Computed values

| Crystal | Symmetry | System | Functional | Result |
|---|---|---|---|---|
| Ca2OsH6 | Fm-3m | +2% biaxial strain in the (110) plane | GGA-PBE | strain-induced change in total energy 2.983 meV per atom; mean biaxial stress (tension positive) 2.381 GPa |
| Zr3Ti2N5 | C2/m | -1.5% biaxial strain in the (100) plane | SevenNet-0 (machine-learned potential) | average volume per atom 11 Å³/atom |
| Ag-In-Sn compound Ag3In3Sn2 | Pmm2 | at 1 GPa | GGA-PBE | average volume per atom 24 Å³/atom |
| InBAsBi | R3m | - | PBE+D3(BJ) | E_f 0.3 eV per atom |